{"compound": "zinc-blende SiGe", "space_group": "F-43m", "system": "(110) surface, 15.7 Å film, hydrogen-capped", "method": "PBEsol", "electron affinity [eV]": 3.64}
{"compound": "monoclinic Pt₃S₂Se₄", "space_group": "Cm, No. 8", "method": "LDA", "density of states within about 0.2 eV of the Fermi level [states/eV per atom]": 0.199}
{"compound": "cubic BN", "space_group": "F-43m, No. 216", "system": "(110) face, thickness t = 11.5 Å", "method": "PBEsol", "surface energy [J/m²]": 3.17}
{"compound": "hexagonal TaSi₂", "method": "r2SCAN", "remark": "doubtful: it includes the strain energy of another functional's geometry", "formation energy [eV per atom]": -0.45, "measured": "formation enthalpy -119.3 kJ/mol (hexagonal)"}
{"compound": "ZrTaSnS₆", "system": "sheet", "method": "PBE", "lattice constant a [Å]": 3.582, "lattice constant b [Å]": 19.18, "mean distance to the nearest neighbour [Å]": 2.513, "height between the outermost atoms [Å]": 3.006, "mean distance from S to its 3 nearest neighbours [Å]": 2.561}
{"compound": "monoclinic KSbS₂", "space_group": "C2/c, No. 15", "method": "PBEsol", "formation energy [eV per atom]": -0.76}
{"compound": "4H-SiC", "system": "point defect B(C) (site 2 of 2), biaxial ε∥ = -1% on (0001), doping level 1/16", "method": "PBE", "substitution energy [eV]": 2.13}
{"compound": "tetragonal WSi₂", "system": "(001) face, thickness t = 15.6 Å", "method": "BLYP", "work function [eV]": 4.14, "measured": "WSi2 (I4/mmm): work function 4.7 eV (approximate mid-value of reported values)"}
{"compound": "tetragonal FeCoNi", "space_group": "I4mm, No. 107", "method": "revPBE", "remark": "doubtful: it includes the strain energy of another functional's geometry", "formation energy [eV per atom]": 0.02}
{"compound": "β-GaS", "space_group": "P63/mmc", "method": "HSE06@PBE", "theoretical smallest direct gap [eV]": 2.667, "measured": "smallest direct gap 3.05 eV (hexagonal)"}
{"compound": "orthorhombic TiPtSi₂", "space_group": "Pmn2₁, No. 31", "method": "PET-MAD-S 1.6 (machine-learned potential)", "formation energy [eV per atom]": -0.59}
{"compound": "Mg2SnSiN4", "space_group": "I-4", "system": "(100) surface, 4.7 Å film", "method": "PBE", "ionization energy [eV]": 4.38}
{"compound": "rhombohedral PdGa₂Al₂Ge", "space_group": "R3m, No. 160", "system": "(11-20) face, thickness t = 4.3 Å", "method": "MACE-MPA-0 (machine-learned potential)", "surface energy [J/m²]": 0.73}
{"compound": "monoclinic Ti₂CN", "space_group": "C2/m, No. 12", "system": "(010) face, thickness t = 6.0 Å", "method": "PBEsol", "mean distance to the nearest neighbour [Å]": 1.999, "distance between the film's outermost nuclei [Å]": 4.557, "shortest distance between two atoms [Å]": 1.946}
{"compound": "BaCl₂", "system": "(10-10) film, approximately 14 Å thick, with F on the outermost Cl sites", "method": "PBEsol", "ionization energy [eV]": 6.84}
{"compound": "Cu2NF", "space_group": "P-4m2", "system": "neutral N vacancy, 32-atom cell, from the pure elements", "method": "PBEsol", "remark": "doubtful: it includes the strain energy of another functional's geometry", "formation energy [eV]": -0.56}
{"compound": "W3S4Se2", "space_group": "Cm", "method": "PET-MAD-S 1.6+D3(BJ) (machine-learned potential)", "shear modulus (Hill average) [GPa]": 36.92, "Young's modulus (Hill average) [GPa]": 91.61, "Poisson's ratio (Hill average)": 0.241}
{"compound": "trigonal TiMo₃Se₃Te₅", "space_group": "P3m1, No. 156", "system": "point defect As(Se) (site 3 of 3), 1/9 substitution", "method": "LDA", "density of states within about 0.4 eV of the Fermi level [states/eV per atom]": 0.354}
{"compound": "CoFe3", "space_group": "P4/mmm", "system": "(110) surface, 7.9 Å film", "method": "PBEsol", "work function [eV]": 4.93}
{"compound": "cubic SrTiO₃", "system": "point defect Mg(Sr), 1/7 substitution", "method": "AM05", "remark": "doubtful: it includes the strain energy of another functional's geometry", "substitution energy [eV]": 3.25}
{"compound": "trigonal Ge₆SiC", "space_group": "P3m1, No. 156", "system": "(11-20) face, thickness t = 5.7 Å", "method": "LDA", "work function [eV]": 4.69}
{"compound": "hexagonal TaMoO₄", "space_group": "P-6m2, No. 187", "method": "rev-vdW-DF2", "lattice constant a [Å]": 2.896, "lattice constant c [Å]": 9.867}
{"compound": "hexagonal PtAu", "space_group": "P-6m2, No. 187", "system": "(11-20) face, thickness t = 8.3 Å", "method": "PBE", "theoretical band gap [eV]": 0.00, "measured": "bulk Au0.5Pt0.5 (alloy): band gap 0 eV (metallic, no gap)"}
{"compound": "tetragonal BaCo₂As₂", "space_group": "I4/mmm, No. 139", "system": "(101) face, thickness t = 11.0 Å", "method": "PBE", "remark": "doubtful", "largest spin moment on one atom [μB]": 0.000}
{"compound": "orthorhombic Cs₂Pd₂PtS₄", "space_group": "Fmmm, No. 69", "method": "r2SCAN", "remark": "doubtful: it includes the strain energy of another functional's geometry", "formation energy [eV per atom]": -0.91}
{"compound": "HfTaSe4", "space_group": "C2/m", "system": "sheet, 1 layer", "method": "PBE+D3(BJ)", "formation energy [eV per atom]": -0.92}
{"compound": "orthorhombic MgZr₂TiBi₂", "space_group": "Immm, No. 71", "method": "PBE", "formation energy [eV per atom]": -0.17}
{"compound": "cubic PdAu", "space_group": "Pm-3m, No. 221", "system": "(110) face, thickness t = 9.1 Å", "method": "rev-vdW-DF2", "remark": "doubtful", "density of states within about 0.2 eV of the Fermi level [states/eV per atom]": 0.805}
{"compound": "ZrTiNbN3", "space_group": "Imm2", "system": "neutral N vacancy (site 1 of 3), 30-atom cell, from the pure elements", "method": "PET-OMat-S (machine-learned potential)", "formation energy [eV]": 2.51}
{"compound": "triclinic SbAs₃P₄", "space_group": "P1, No. 1", "method": "PBE+D3(BJ)", "density [g/cm³]": 4.766, "mean distance to the nearest neighbour [Å]": 2.395, "lattice constant a [Å]": 5.530, "lattice constant b [Å]": 5.532, "lattice constant c [Å]": 5.709, "mean distance from As to its 3 nearest neighbours [Å]": 2.388}
{"compound": "HfTeSe", "system": "sheet", "method": "PBE", "remark": "doubtful: the cell and its end members may not have kept one structure", "energy of mixing from HfSe2 and HfTe2 as such sheets [meV/atom]": 7.973}
{"compound": "tetragonal ordered InAs₀.₈Sb₀.₂", "space_group": "I-4m2, No. 119", "system": "(100) face, thickness t = 8.8 Å", "method": "PBEsol", "electron affinity [eV]": 4.06}